Simulation summary

grain-boundary diffusion of F along the Σ11 (113)[11̄0] symmetric tilt boundary of fcc Rh; DFT (r2SCAN) (remark: this method missed its lab check); ΔE for moving the solute from its most stable bulk Rh site to the segregation site (negative = downhill): -0.81 eV